Calculated properties

| Compound | System | Method | Remark | Result |
|---|---|---|---|---|
| Hf in place of Nb at the 180° domain wall on (11-20) in R3c LiNbO3 | the Y wall, charge -1, defect at (0.5, 0.5, 0.5) of the non-polar parent's rhombohedral cell, one defect per 82 Å² of wall | r²SCAN on r²SCAN+rVV10 geometries | not checked against measurements; uncorrected for its images' field, which can attract the wall | domain-wall step barrier through the defect, easier direction 0.114 eV; Eb (wall step through the defect, harder direction) 0.115 eV; highest overall energy barrier for domain-wall motion past the defect in the easier direction 0.334 eV; overall barrier to wall passage through the defect, higher-barrier direction 0.335 eV |
| Zr in place of Nb at the 180° domain wall on (11-20) in R3c LiNbO3 | the Y wall, charge -1, defect at (0.5, 0.5, 0.5) of the non-polar parent's rhombohedral cell, one defect per 82 Å² of wall | r²SCAN+rVV10 | not checked against measurements; uncorrected for its images' field, which can attract the wall | domain-wall step barrier through the defect, easier direction 0.131 eV; Eb (wall step through the defect, harder direction) 0.131 eV; highest overall energy barrier for domain-wall motion past the defect in the easier direction 0.313 eV; overall barrier to wall passage through the defect, higher-barrier direction 0.314 eV |
| Ce-for-Hf substitution at the (100)-plane 180° ferroelectric domain wall in o-phase (Pca2_1) HfO2 | unflipped tetragonal distortion, zero polar-layer shift across the wall, q = 0, defect at x = 0, y = 0, z = 0 of the nonpolar parent cell, areal density 1/(51 Å²) on the wall, wall migration with oxygen remaining in the same tetrahedral hole | r²SCAN+rVV10 | not checked against measurements; the fixed cell favours places midway through a step; depends on the cell's width | domain-wall step barrier through the defect, easier direction 0.070 eV; Eb (wall step through the defect, harder direction) 0.071 eV; highest overall energy barrier for domain-wall motion past the defect in the easier direction 0.413 eV; overall barrier to wall passage through the defect, higher-barrier direction 0.418 eV |
| N in place of O at the 180° domain wall on (11-20) in R3c LiNbO3 | the Y wall, charge -1, defect at (0.625, 0.875, 0.25) of the non-polar parent's rhombohedral cell, one defect per 82 Å² of wall | r²SCAN on r²SCAN+rVV10 geometries | not checked against measurements; uncorrected for its images' field, which can attract the wall | domain-wall step barrier through the defect, easier direction 0.122 eV; Eb (wall step through the defect, harder direction) 0.236 eV; highest overall energy barrier for domain-wall motion past the defect in the easier direction 0.214 eV; overall barrier to wall passage through the defect, higher-barrier direction 0.248 eV |
| proton bound to O at the 180° domain wall on (100) in tetragonal BaTiO3 | biaxially clamped to SrTiO3 along a and b, defect charge state +1, located at (0.5, 0, 0.5) of the paraelectric parent cell, periodic wall area 65 Å² per defect, wall moved without bending | LDA on r²SCAN+rVV10 geometries | not checked against measurements; the path didn't fully converge; uncorrected for its images' field, which can attract the wall; may not be converged with the cell's length | domain-wall step barrier through the defect, easier direction 0.409 eV; Eb (wall step through the defect, harder direction) 0.410 eV; highest overall energy barrier for domain-wall motion past the defect in the easier direction 0.409 eV; overall barrier to wall passage through the defect, higher-barrier direction 0.410 eV |
| N-for-O substitution at the (100)-plane 180° ferroelectric domain wall in o-phase (Pca2_1) Hf0.5Zr0.5O2 | cations ordered in alternating (001) layers, wall conserving the tetragonal pattern and polar-layer registry, q = -1 defect on a 4-coordinate O site, (0.25, 0.25, 0.25) in the paraelectric parent cell, one per 51 Å² of wall, switching path with O inside its cation tetrahedron throughout | PBEsol on r²SCAN+rVV10 geometries | not checked against measurements; the fixed cell favours places midway through a step; depends on the cell's width; uncorrected for its images' field, which can attract the wall | domain-wall step barrier through the defect, easier direction 0.341 eV; Eb (wall step through the defect, harder direction) 0.345 eV; highest overall energy barrier for domain-wall motion past the defect in the easier direction 0.397 eV; overall barrier to wall passage through the defect, higher-barrier direction 0.414 eV |
| Ce-for-Zr substitution at the (010)-plane 180° ferroelectric domain wall in o-phase (Pca2_1) ZrO2 | unflipped tetragonal distortion, zero polar-layer shift across the wall, q = 0, defect at x = 0, y = 0, z = 0 of the nonpolar parent cell, areal density 1/(54 Å²) on the wall, wall migration with oxygen remaining in the same tetrahedral hole | PBEsol on r²SCAN+rVV10 geometries | not checked against measurements | domain-wall step barrier through the defect, easier direction 0.072 eV; Eb (wall step through the defect, harder direction) 0.188 eV; highest overall energy barrier for domain-wall motion past the defect in the easier direction 0.379 eV; overall barrier to wall passage through the defect, higher-barrier direction 0.379 eV; barrier to domain-wall motion in the defect-free reference, same wall area 0.098 eV |
| N vacancy at the 180° domain wall on (21-30) in wurtzite AlN | IDB* model, kink interval 2½ cells, step mechanism: kink motion, charge: +1, wall area per defect: 82 Å² | PBEsol on r²SCAN+rVV10 geometries | not checked against measurements; uncorrected for its images' field, which can attract the wall | domain-wall step barrier through the defect, easier direction 0.549 eV; Eb (wall step through the defect, harder direction) 0.550 eV; highest overall energy barrier for domain-wall motion past the defect in the easier direction 1.150 eV; overall barrier to wall passage through the defect, higher-barrier direction 1.176 eV |
| Ta on the Ga site at the 180° domain boundary on the (10-10) plane in wurtzite GaN | inversion domain boundary of zigzag IDB* type, charge state +2, wall area per defect 99 Å², wall advancing as a flat plane | LDA on r²SCAN+rVV10 geometries | not checked against measurements; uncorrected for its images' field, which can attract the wall | domain-wall step barrier through the defect, easier direction 2.682 eV; Eb (wall step through the defect, harder direction) 2.875 eV; highest overall energy barrier for domain-wall motion past the defect in the easier direction 3.662 eV; overall barrier to wall passage through the defect, higher-barrier direction 3.712 eV |
| O vacancy at the 180° domain wall on (010) in polar orthorhombic (Pca2₁) ZrO2 | locally Pbca wall with tetragonal-mode reversal but no polar-layer shift, moving with O going through the metal plane, one q = 0 defect per 54 Å² of wall, located at (0.25, 0.25, 0.25) in the non-polar parent cell, 4-fold O site | HSE06 on r²SCAN+rVV10 geometries | not checked against measurements | domain-wall step barrier through the defect, easier direction 0.797 eV; Eb (wall step through the defect, harder direction) 0.817 eV; highest overall energy barrier for domain-wall motion past the defect in the easier direction 0.797 eV; overall barrier to wall passage through the defect, higher-barrier direction 0.817 eV; barrier to domain-wall motion in the defect-free reference, same wall area 0.768 eV |
| Nb replacing a host Ta atom at the 180° domain wall lying in the (11-20) plane of ferroelectric LiTaO3 (R3c) | Y wall, defect charged 0, at (0.5, 0.5, 0.5) of the rhombohedral cell of the unpolarized parent, 81 Å² of wall for each defect | LDA on r²SCAN+rVV10 geometries | not checked against measurements | domain-wall step barrier through the defect, easier direction 0.137 eV; Eb (wall step through the defect, harder direction) 0.137 eV; highest overall energy barrier for domain-wall motion past the defect in the easier direction 0.157 eV; overall barrier to wall passage through the defect, higher-barrier direction 0.158 eV; barrier to domain-wall motion in the defect-free reference, same wall area 0.126 eV |
| Y-for-Hf substitution at the (110)-plane 180° ferroelectric domain wall in o-phase (Pca2_1) Hf0.5Zr0.5O2 | with the tetragonal pattern reversed and the polar layers in register, cations ordered in planes that alternate along c, charge -1, defect at (0.5, 0.5, 0) of the non-polar parent's cell, one defect per 74 Å² of wall, wall moving with oxygen crossing the cation plane | r²SCAN+rVV10 | not checked against measurements; depends on the cell's width; uncorrected for its images' field, which can attract the wall | domain-wall step barrier through the defect, easier direction 0.183 eV; Eb (wall step through the defect, harder direction) 0.355 eV; highest overall energy barrier for domain-wall motion past the defect in the easier direction 0.377 eV; overall barrier to wall passage through the defect, higher-barrier direction 0.384 eV |
| Li on the Al site at the 180° domain boundary on the (10-10) plane in wurtzite AlN | inversion domain boundary of zigzag IDB* type, charge state -2, wall area per defect 93 Å², wall advancing as a flat plane | r²SCAN+rVV10 | not checked against measurements; the path didn't fully converge; uncorrected for its images' field, which can attract the wall | domain-wall step barrier through the defect, easier direction 2.350 eV; Eb (wall step through the defect, harder direction) 2.809 eV; highest overall energy barrier for domain-wall motion past the defect in the easier direction 3.389 eV; overall barrier to wall passage through the defect, higher-barrier direction 3.460 eV |
| Ge-for-Zr substitution at the (010)-plane 180° ferroelectric domain wall in o-phase (Pca2_1) ZrO2 | unflipped tetragonal distortion, zero polar-layer shift across the wall, q = 0, defect at x = 0, y = 0, z = 0 of the nonpolar parent cell, areal density 1/(54 Å²) on the wall, wall migration with oxygen remaining in the same tetrahedral hole | HSE06 on r²SCAN+rVV10 geometries | not checked against measurements; the wall slides freely from some places; no true barrier, as the top lies below an end in this method | domain-wall step barrier through the defect, easier direction -0.006 eV; Eb (wall step through the defect, harder direction) 0.258 eV |
| Y-for-Zr substitution at the (100)-plane 180° ferroelectric domain wall in o-phase (Pca2_1) ZrO2 | with the tetragonal pattern reversed and the polar layers in register, charge -1, defect at (0, 0, 0) of the non-polar parent's cell, one defect per 51 Å² of wall, wall moving with oxygen crossing the cation plane | LDA on r²SCAN+rVV10 geometries | not checked against measurements; uncorrected for its images' field, which can attract the wall | domain-wall step barrier through the defect, easier direction 0.035 eV; Eb (wall step through the defect, harder direction) 0.161 eV; highest overall energy barrier for domain-wall motion past the defect in the easier direction 0.225 eV; overall barrier to wall passage through the defect, higher-barrier direction 0.240 eV |
| Mn-for-Hf substitution at the (010)-plane 180° ferroelectric domain wall in o-phase (Pca2_1) Hf0.5Zr0.5O2 | Pbca-type DW (tetragonal-mode reversal, no polar-layer shift), alternating (001) cation planes, charge state 0, defect site (0, 0, 0) of the nonpolar parent, 53 Å² of DW per defect, DW migration with O crossing the cation plane | PBEsol on r²SCAN+rVV10 geometries | not checked against measurements | domain-wall step barrier through the defect, easier direction 0.651 eV; Eb (wall step through the defect, harder direction) 0.888 eV; highest overall energy barrier for domain-wall motion past the defect in the easier direction 0.964 eV; overall barrier to wall passage through the defect, higher-barrier direction 0.964 eV; barrier to domain-wall motion in the defect-free reference, same wall area 0.729 eV |
| Si-for-Hf substitution at the (010)-plane 180° ferroelectric domain wall in o-phase (Pca2_1) Hf0.5Zr0.5O2 | with the tetragonal pattern kept and the polar layers in register, cations ordered in planes that alternate along c, at -2% biaxial strain across the polar axis, charge 0, defect at (0, 0, 0) of the non-polar parent's cell, one defect per 53 Å² of wall, wall moving with oxygen staying in its cation tetrahedron | LDA on r²SCAN+rVV10 geometries | not checked against measurements; the wall slides freely from some places; corrected for a drift in the clean cell's energy | domain-wall step barrier through the defect, easier direction 0.100 eV; Eb (wall step through the defect, harder direction) 0.366 eV; highest overall energy barrier for domain-wall motion past the defect in the easier direction 0.869 eV; overall barrier to wall passage through the defect, higher-barrier direction 0.875 eV |
| K in place of Ba at the 180° domain wall on (100) in tetragonal BaTiO3 | with a and b clamped to SrTiO3, charge -1, defect at (0, 0, 0) of the non-polar parent's cell, one defect per 65 Å² of wall, wall moving held flat | LDA on r²SCAN+rVV10 geometries | not checked against measurements; uncorrected for its images' field, which can attract the wall; may not be converged with the cell's length | domain-wall step barrier through the defect, easier direction 0.396 eV; Eb (wall step through the defect, harder direction) 0.400 eV; highest overall energy barrier for domain-wall motion past the defect in the easier direction 0.400 eV; overall barrier to wall passage through the defect, higher-barrier direction 0.400 eV |
| Hf-for-Zr substitution at the (100)-plane 180° ferroelectric domain wall in o-phase (Pca2_1) Hf0.5Zr0.5O2 | wall propagation with O ions staying in their original cation tetrahedra, tetragonal pattern conserved, in-register polar layers, layer-by-layer cation alternation along the c axis, defect in charge state 0 at (0.5, 0, 0.5) of the nonpolar parent phase's cell, 1 defect per 51 Å² of domain wall | PBEsol on r²SCAN+rVV10 geometries | not checked against measurements; the fixed cell favours places midway through a step; depends on the cell's width | domain-wall step barrier through the defect, easier direction 0.315 eV; Eb (wall step through the defect, harder direction) 0.315 eV; highest overall energy barrier for domain-wall motion past the defect in the easier direction 0.316 eV; overall barrier to wall passage through the defect, higher-barrier direction 0.317 eV |
| Sr in place of Zn at the 180° domain wall on (21-30) in wurtzite ZnO | an IDB* with a kink every 2½ cells, whose step moves those kinks, charge 0, one defect per 89 Å² of wall | PBEsol on r²SCAN+rVV10 geometries | not checked against measurements | domain-wall step barrier through the defect, easier direction 0.381 eV; Eb (wall step through the defect, harder direction) 0.392 eV; highest overall energy barrier for domain-wall motion past the defect in the easier direction 0.663 eV; overall barrier to wall passage through the defect, higher-barrier direction 0.679 eV; barrier to domain-wall motion in the defect-free reference, same wall area 0.482 eV |
| Sn replacing a host Nb atom at the 180° domain wall lying in the (11-20) plane of ferroelectric LiNbO3 (R3c) | Y wall, defect charged -1, at (0, 0, 0) of the rhombohedral cell of the unpolarized parent, 82 Å² of wall for each defect | r²SCAN on r²SCAN+rVV10 geometries | not checked against measurements; uncorrected for its images' field, which can attract the wall | domain-wall step barrier through the defect, easier direction 0.126 eV; Eb (wall step through the defect, harder direction) 0.127 eV; highest overall energy barrier for domain-wall motion past the defect in the easier direction 0.359 eV; overall barrier to wall passage through the defect, higher-barrier direction 0.360 eV |
| Nb on the Ga site at the 180° domain boundary on the (10-10) plane in wurtzite GaN | inversion domain boundary of zigzag IDB* type, charge state +2, wall area per defect 99 Å², wall advancing as a flat plane | r²SCAN+rVV10 | not checked against measurements; uncorrected for its images' field, which can attract the wall | domain-wall step barrier through the defect, easier direction 2.725 eV; Eb (wall step through the defect, harder direction) 2.919 eV; highest overall energy barrier for domain-wall motion past the defect in the easier direction 3.642 eV; overall barrier to wall passage through the defect, higher-barrier direction 3.703 eV |
| Gd in place of Hf paired with a vacancy of O at the 180° domain wall on (010) in polar orthorhombic (Pca21) Hf0.5Zr0.5O2 | with the tetragonal pattern reversed and the polar layers in register, which is locally Pbca, cations ordered in planes that alternate along c, charge +1, defect at (0, 0, 0) and (0.25, -0.25, -0.25) of the non-polar parent's cell, 3-fold O site, one defect per 53 Å² of wall, wall moving with oxygen crossing the cation plane | r²SCAN+rVV10 | not checked against measurements; the defect partly reverses its neighbours; the defect changes its form as the wall passes; a layer can be half reversed, so the wall's places are only nominal; the defect's form is only metastable; a well on the path isn't counted; uncorrected for its images' field, which can attract the wall | domain-wall step barrier through the defect, easier direction 1.012 eV; Eb (wall step through the defect, harder direction) 1.223 eV; highest overall energy barrier for domain-wall motion past the defect in the easier direction 1.284 eV; overall barrier to wall passage through the defect, higher-barrier direction 1.541 eV |
| Y_Al–O_N complex at the 180° domain wall lying in the (10-10) plane of wurtzite AlN | zigzag inversion domain boundary (IDB*), charge state q = +1, defect at fractional coordinates (0.333, 0.667, 0) and (0.333, 0.667, -0.5) of the non-polar parent cell, one defect per 93 Å² of wall, planar wall motion | HSE06 on r²SCAN+rVV10 geometries | not checked against measurements; uncorrected for its images' field, which can attract the wall | domain-wall step barrier through the defect, easier direction 3.555 eV; Eb (wall step through the defect, harder direction) 3.763 eV; highest overall energy barrier for domain-wall motion past the defect in the easier direction 3.743 eV; overall barrier to wall passage through the defect, higher-barrier direction 3.763 eV |